Computed values

In-site Al complexed with added H near the boundary between amorphous Al2O3 and the (001) face of bixbyite In2O3 (located in bixbyite-type In2O3 at a distance of 6.6 Å from interface 1) was studied in HISS (remark: one site in one model; its depth differs with its charge; the same calculation in HSE06 missed its lab check), where its ε(+3/+1) − E_VBM of bixbyite In2O3 equals 1.25 eV.